Pt₂CuAl₆ [I4/mmm], (001) in-plane biaxial strain of +1.5%; MACE-MPA-0 (machine-learned potential); V/N 17.2 Å^3/atom
HfGeO4 [I-4m2]; LDA (remark: doubtful: it includes the strain energy of another functional's geometry); formation energy from the elements -2.81 eV/atom
Sn₂Si₃C₄Ge [Cm]; SevenNet-l3i5 (machine-learned potential); formation energy from the elements 0.40 eV/atom
InAlPAs [R3m]; PBE0@PBE; calculated band-gap energy 2.15 eV
Sn₂SiGeO₈ [Immm], (001) in-plane biaxial strain of +1%; GGA-PBE; V/N 10.9 Å^3/atom
YZn₅ [P6/mmm]; GGA-PBEsol; formation energy from the elements -0.32 eV/atom
WSSe, ultrathin sheet, +0.8% in-plane biaxial strain; GGA-PBEsol; electron effective mass m* 0.36 m_0
CSiO₄ [F4̄3m]; GGA-PBE; V/N 13.6 Å^3/atom
TaNbN2 [P-6m2], +1.5% biaxial strain in the (0001) plane; GGA-PBE; N(E) within ~0.2 eV of E_F 0.209 states/eV per atom; mean Fermi speed 4.628 10⁵ m/s; strain energy 10.79 meV atom⁻¹; avg. in-plane stress (+ = tension) 10.47 GPa
HfAgGa2 [P4/mmm], +3% biaxial strain in the (001) plane, other dimensions held; revTPSS; N(E) within ~0.2 eV of E_F 0.344 states/eV per atom; mean Fermi speed 6.864 10⁵ m/s
Ag₂TaNbO₆ [R3], (0001) in-plane biaxial strain of +3%; optB86b-vdW (remark: doubtful); direction-averaged hole mass m_h (harmonic mean) 2.522 m_0
ZrCrN2 [P4/mmm]; GGA-PBEsol; formation energy from the elements -1.18 eV/atom